formula, case, functional, remark, average bond length dav of Ca [angstrom], shortest bond distance involving calcium [angstrom], effective co-ordination number of calcium, maximum Ca displacement from the ideal position [angstrom], average bond length dav of Ti [angstrom], shortest bond distance involving titanium [angstrom]
CaTiO3 in its perovskite form, "(001) film at +3% biaxial strain, space group Pmn21", r2SCAN+rVV10, not checked against measurements, 2.492, 2.302, 7.6, 0.29, 1.938, 1.869